Calculated properties

RPBE//rev-vdW-DF2 run on dissociation of adsorbed SiH2OC(CH3)(CHC(CH3)(O)) into acac* and SiH2* on Cu(111), acac: acetylacetonate finished: energy barrier for the surface reaction from the adsorbed initial state = 0.96 eV
rev-vdW-DF2 run on the reaction CH3CH2CHC* → CH3CHCHC* + H* on Si-terminated C49-TiSi2(021) (axes a < c < b) (remark: this method missed its lab check) finished: energy barrier for the surface reaction from the adsorbed initial state = 0.86 eV